{"compound": "Si migration along the Si⁰-Si³⁺-O path at the Si(110)/SiO2 interface under -5.0% strain (model C, entry 72, Si-Si bond length 2.43 Å, Si-O-Si bond angle 153°)", "method": "PET-MAD (a learned potential)", "formation energy relative to the atom in crystalline Si [eV]": 3.12, "migration barrier [eV]": 0.158}
{"compound": "Ge hopping along Si³⁺-Si³⁺-O at a Si(110)/SiO2 interface, model H (entry 10: Si-Si 2.32 Å, Si-O-Si 122°) at +4.0% strain", "method": "HSE06", "formation energy relative to the atom in crystalline Si [eV]": 3.07, "energy change in the hop [eV]": 0.230}